Simulation summary

Compound & System & Theory & Remark & Result \\
\hline
thermal ALD of Ru on Ru(0001) from Ru(Me-amd)2(CO)2, then O2, then NH3 & doses: 10 Pa for 2 s then 100 Pa for 10 s then 100 Pa for 10 s, with 5 s purges, Me-amd: N,N'-dimethylacetamidinate & a mean-field microkinetic model on r2SCAN+rVV10//rev-vdW-DF2 (worse than guessing on published processes) & this model missed its lab check; the model has no sink for the precursor's carbon, so any that stays limits growth & T_low of the atomic layer deposition window, scanned from 50 to 400 °C 225 °C \\
third transition state in the aqueous cleavage of the Ge-Si bond of GeHF2-SiH3 (a cluster model of SiGe) by F⁻ & 3 further explicit waters, etchant at 1 mol/L, associative path; at this point: Ge-Si breaks & B3LYP-D4/C-PCM & - & Ge-Si bond distance (bond to the leaving group) 3.453 angstrom; imag. freq. (abs. value) 109 1/cm \\
phosphorus impurity at the CSL Σ9 (221)[1-10] symmetric tilt boundary in fcc rhodium & Γ = 1/0.87 atoms/nm² & GGA-PBEsol & only its sign in r2SCAN was checked against measurements & change in ideal work of separation per segregant atom, Rice-Wang thermodynamic model, segregant at its most favourable site on either fracture surface (negative if embrittling) -0.53 eV \\
reaction of adsorbed MoCl4 with adsorbed H to form adsorbed MoCl3 and adsorbed HCl on the Si-terminated (110) facet of Mo3Si & - & r2SCAN+rVV10//rev-vdW-DF2 & the same calculation in rev-vdW-DF2 missed its lab check; the saddle is only one stage's, and another may be higher; DFT didn't follow the whole path & Ea relative to separately adsorbed reactants 0.98 eV \\